DFT results

[PBEsol] GaAl3P2Sb2 (P-4m2), -1% uniaxial strain along [001] (remark: without LO-TO splitting): ω_max(Γ) = 395 cm^-1
[PET-OMAD-S (machine-learned potential)] Mo3TaTi2 (Cmmm, No. 65): K_0 = 176 GPa
[r2SCAN] CoPt2Sc3 (P4/mmm, No. 123): DOS near E_F (about ±0.2 eV) = 0.424 states/eV per atom, spin polarisation near the Fermi level = 28.42 %, maximum site-projected spin moment = 1.477 μ_B
[MACE-MPA-0 (machine-learned potential)] PdPt2Si (Fmmm, No. 69): max. Γ phonon freq. (computed cell) = 367.8 cm^-1
[SCAN+rVV10] Ba4O5Pb (I4, No. 79), +2% biaxial strain in the (001) plane: computed lowest direct bandgap = 3.007 eV
[PBEsol] BeSe3Zn2 (Imm2, No. 44): lowest zone-centre optic mode frequency (negative when imaginary) = 70.31 cm^-1, lattice thermal conductivity (κ_xx + κ_yy + κ_zz)/3 at 300 K = 16.92 W/(m·K), mean phonon thermal conductivity κ_ph at 300 K, excluding phonon-isotope scattering = 18.17 W/(m·K)
[PET-OMAD-S (machine-learned potential)] BGaIn2P2Sb2 (Pmm2, No. 25): atomic volume = 24 Å³ per atom
[rVV10] bismuthinite (Bi2S3), -0.75% biaxial strain in the (100) plane: strain-induced change in total energy = 0.737 meV/atom, ⟨σ_∥⟩ (tension positive) = -0.610 GPa
[PBE0] BaSrHgP2 (Cmc21): K_0 = 45 GPa
[r2SCAN+SOC] LiPdH (P4/mmm): enthalpy of formation = -0.4 eV per atom
[PBEsol] Zn2CdHgS3Se (Amm2), +2.25% biaxial strain in the (100) plane, other dimensions held: lowest zone-centre optic mode frequency (negative when imaginary) = 32.11 cm^-1
[PET-OMat-S (machine-learned potential)] PtRhVW (Pmmm, No. 47), +3% shear strain between [100] and [001] (remark: without LO-TO splitting): ω_max(Γ) = 234 cm^-1
[HSE06] Nb5Pb3 (Cmmm): computed band gap = 0.0 eV
[EV93] K4NiP2S8 (P-1): computed band gap = 1.3 eV
[r2SCAN] B2O6PbSn (R-3, No. 148), +3% uniaxial strain along [0001], other dimensions held: nearest-neighbor distance averaged over all atoms = 1.571 angstrom, shortest B–neighbor distance in the first coordination shell = 1.379 angstrom, maximum distance from B to its first-shell neighbors = 1.379 angstrom
[LDA] AsB4P3 (P-43m, No. 215): empirically predicted hardness H_V = 23.99 GPa, longitudinal sound velocity v_l (polycrystalline) = 10.13 km s⁻¹, transverse acoustic velocity v_T in polycrystalline form = 6.537 km s⁻¹, θ_D^el = 938.8 K